Calculated properties

Calculations on a surface Zr atom (bonded to 6 O and H; 1.3 Å below the adsorbate-free surface's top heavy atom) beside intact adsorbed SiH2Cl2 on OH-terminated m-ZrO2(-111) (4.5 bridging OH nm⁻²) (coverage 0.75 per nm²) with HSE06 ΔSCF on r2SCAN+rVV10 geometries (remark: its lab check passed, but had no case like this; at best metastable, as a reacted form is lower; a bond of the surface opens; less sure for a transition metal in a compound) yield a core-level Zr 3d5/2 binding-energy shift (relative to the substrate's own line) of 0.28 eV.